First-principles data

## bare tetragonal SrTiO3(001), TiO2-ended, recoil ejection of O from the surface, kick along the outward normal to the O atom, which has 2 O-Sr and 2 O-Ti bonds to the surface and is outermost, 1.21 nm² cell at 0 K
r2SCAN results
mean d_O-Sr to the surface prior to the kick: 2.68 angstrom
mean d_O-Ti to the surface prior to the kick: 1.95 angstrom
q(O) of the kicked atom (Bader partitioning, before recoil): -1.21 e
average QTAIM charge of the Sr atoms directly bonded to it before the impulse: 1.62 e
average QTAIM charge of the Ti atoms directly bonded to it before the impulse: 2.21 e